Calculated properties

When an F atom (in F5W; bonded to W; 1.3 Å above the adsorbate-free surface's top heavy atom) of reacted WF6 (split into F5W (on O and Zr) and F (on Zr)) on clean m-ZrO2(-111) (areal coverage of 0.75 per square nanometer) is calculated with r2SCAN on r2SCAN+rVV10 geometries (remark: other products may be lower), the Bader charge of F (ground state) is -0.61 e, the Bader charge of F (with the core hole, counting its charge) is 0.03 e and the adsorbate's gain of Bader electrons with the core hole (which overstates the charge transfer) is 0.30.
We ran RPBE//rev-vdW-DF2 on dissociation of adsorbed CH3CCH3 into CH3CCH2* and H* on Si-terminated NiSi2(111) (remark: not checked against measurements) and found that its reaction energy (each species adsorbed separately) is -0.41 eV.